* orthorhombic perovskite KNbO3, relaxed from Pm: DFT-PBEsol crystal density 4.665 g/cm^3, length of lattice vector a 3.949 Å, cell parameter along the b axis 5.684 Å, length of lattice vector c 5.710 Å [experiment: density = 4.62 g/cm³ (distorted perovskite), a = 4.007 Å (perovskite, on the paper's own axes)]
* wurtzite BAs (P6_3mc, No. 186), ε_biax = -2.4% in the (0001) plane: DFT-PBEsol length of lattice vector a 3.281 Å, length of lattice vector c 5.587 Å, crystal density 5.467 g/cm^3, mean nearest-neighbour (NN) spacing 2.026 Å, shortest B nearest-neighbour distance 2.026 Å, first-shell B bond distance (max.) 2.073 Å [experiment: unstrained BAs (zincblende, F-43m): density = 5.22 g/cm³ (300 K)]
* Ag5CuSn6 (P-3m1): PBE+D3(BJ) calculated Eg 0.0 eV
* IrNiSi2 (Pmn2_1, No. 31), ε_biax = +1.5% in the (001) plane: DFT-PBE length of lattice vector a 3.528 Å, cell parameter along the b axis 5.345 Å, length of lattice vector c 5.843 Å, crystal density 9.255 g/cm^3, mean nearest-neighbour (NN) spacing 2.377 Å, shortest Si nearest-neighbour distance 2.372 Å